At the optB88-vdW//r2SCAN+rVV10 level, the reaction [C2H3O2]* + Ti(NMe2)4 → NMe2* + [C2H3O2]Ti(NMe2)3* (Ti(NMe2)4 = tetrakis(dimethylamido)titanium) at a full inhibitor layer of acetic acid (bound by AcOH → C2H3O2* + ½ H2; 7.6 per nm²), less one molecule per cell, on bare Ru(0001) (1.57 nm² cell) (remark: not checked against measurements) shows an E_TS − E(separated reactants) of 1.73 eV and a reaction barrier from the adsorbed state of 2.48 eV.

According to optB88-vdW//r2SCAN+rVV10, the reaction N-H* + Hf(NEtMe)4 → N-Hf(NEtMe)3* + HNEtMe (Hf(NEtMe)4 = tetrakis(ethylmethylamido)hafnium) at a full inhibitor layer of acetylacetone (enol) (bound by Hacac + NH2* → C5H7O2* + NH3; 3.4 per nm²), less one molecule per cell, on amorphous Si3N4, surface groups: 4.3 NH2/nm² + 4.3 NH/nm² (1.16 nm² supercell) (remark: not checked against measurements; from a constrained structure, not a true saddle; its edge-sharing tetrahedra may be unusually reactive; one patch of a glass that a learned potential made; the slab has a lower form) has an E_TS − E(separated reactants) of 1.12 eV and a shift of the transition-state energy by the inhibitor, inhibited less uninhibited surface, each at its best site of 2.07 eV.

At the rev-vdW-DF2//r2SCAN+rVV10 level, the reaction O-H* + MoO2Cl2 → O-MoO2Cl* + HCl at a full inhibitor layer of trimethoxy(phenyl)silane (bound by SiPh(OMe)3 + H* → SiC8H11O2* + CH4O; 2.1 per nm²) on OH-terminated amorphous SiO2 (4.1 OH nm⁻²) (1.45 nm² supercell) (remark: not checked against measurements; one patch of a glass that a learned potential made; the slab has a lower form) shows an E_TS − E(separated reactants) of 0.06 eV, a reaction barrier from the adsorbed state of 0.46 eV, an adsorbed-product state energy with respect to the isolated reactants of -0.20 eV and an overall reaction energy, separated reactants to separated products of 0.00 eV.

According to r2SCAN+rVV10, the reaction Ru(tmm)(CO)3 → Ru(tmm)(CO)2* + CO (Ru(tmm)(CO)3 = tricarbonyl(trimethylenemethane)ruthenium) at a full inhibitor layer of aniline (bound by aniline + OH* → C6H6N* + H2O; 2.7 per nm²) on OH-terminated amorphous TiO2 (4.1 OH nm⁻²) (1.46 nm² supercell) (remark: not checked against measurements; from a constrained structure, not a true saddle; one patch of a glass that a learned potential made) has an E_TS − E(separated reactants) of 0.78 eV, a reaction barrier from the adsorbed state of 1.70 eV and a shift of the transition-state energy by the inhibitor, inhibited less uninhibited surface, each at its best site of -0.20 eV.

According to RPBE//r2SCAN+rVV10, the reaction HfCp2Me2 → C12H15Hf* + H* (by C-H scission; HfCp2Me2 = bis(cyclopentadienyl)dimethylhafnium) on bare C54-TiSi2(001) slab (1.57 nm² supercell) (remark: r2SCAN+rVV10 missed its lab check on barriers; the slab has a lower form) has an E_TS − E(separated reactants) of 1.42 eV and a maximum activation energy from any minimum along the reaction path of 0.83 eV.

At the RPBE//r2SCAN+rVV10 level, the reaction Ru(chd)(CO)3 → RuC8H7O2* + H* + CO* (in which further bonds part too; Ru(chd)(CO)3 = tricarbonyl(1,3-cyclohexadiene)ruthenium) on bare (111) face of copper (0.88 nm² supercell) (remark: r2SCAN+rVV10 missed its lab check on barriers) shows an E_TS − E(separated reactants) of 2.90 eV.

At the r2SCAN+rVV10 level, the reaction [C6H6N]* + MoCl5 → Cl* + [C6H6N]MoCl4 at a full inhibitor layer of aniline (bound by aniline + OH* → C6H6N* + H2O; 2.7 per nm²), less one molecule per cell, on amorphous MoO3 slab with a surface OH density of 4.1 per nm², modeling the native oxide on molybdenum (1.46 nm² supercell) (remark: not checked against measurements; a structure isn't fully relaxed; an inhibitor lifts off the surface, over an unknown barrier; from a constrained structure, not a true saddle; its electronic state is in doubt; one patch of a glass that a learned potential made) shows an E_TS − E(separated reactants) of -0.87 eV and a reaction barrier from the adsorbed state of 1.00 eV.

At the r2SCAN+rVV10 level, the reaction Si-Si + HF → Si-F + H-Si of one molecule with one Si-Si bond in amorphous hydrogenated silicon carbide (a-SiC:H) containing 42 at.% hydrogen (Si40C44H60 model) (at a representative 2.21 Å Si–Si bond, attacked Si coordinated by 1 H, 2 C and 1 Si, leaving Si by 3 C and 1 Si at 88°, 100° and 115° to the bond) (remark: barely checked against measurements; the glass is a bond-switching model; other bonds change too; probably about 0.2 eV too low, to judge by coupled cluster on molecules; the attacked bond doesn't fully break) shows a barrier height ΔE‡ relative to the infinitely separated molecule and glass of 1.56 eV and an E_act with respect to the molecule's most favorable state next to the bond of 1.99 eV.